{"formula": "reaction ZrCp2Cl2* + AlCl2* → ZrCp2Cl* + AlCl3* on Al-terminated D023-ZrAl3(110)", "xc": "harmonic transition-state theory on r2SCAN+rVV10//rev-vdW-DF2", "remark": "the same calculation in rev-vdW-DF2 missed its lab check on barriers", "log10 of the backward rate constant in site⁻¹ s⁻¹ at 300 °C and unit coverages": 9.1}
{"formula": "amorphous InGaZnO_x (In/Ga/Zn molar ratio 2/3/1)", "case": "O atom (bonded to 1 In, 1 Ga and 2 Zn; 3.72 Å from the defect) at an O vacancy holding one H (charge -1; as H on metal; the missing O was bonded to 1 In, 2 Ga and 1 Zn; nearest metals Ga at 1.6 Å, Ga at 1.8 Å, Zn at 2.5 Å, In at 2.8 Å and Ga at 3.3 Å)", "xc": "LAK on r2SCAN geometries", "remark": "such values missed their lab check; a learned potential made the glass; metals trap two of the electrons, and in HSE06 such forms are almost never as stable as charge +1", "¹⁷O quadrupole coupling C_Q (eQV_zz/h) [MHz]": -1.07}